First-principles data

According to PBEsol on HSE06 geometries, a substitutional ruthenium impurity at the indium site (Ru_In) in cubic indium sesquioxide (charge +1, spin 1, on the In site with 6 O at a mean 2.18 Å, about Ci symmetry, nucleus: In with 6 O at 2.12 to 2.29 Å, 3.34 Å from the atom with the most spin, mean of 2 alike) (remark: the sign means little, as η is near 1) has an e²Qq/h of ¹¹⁵In of -128 MHz.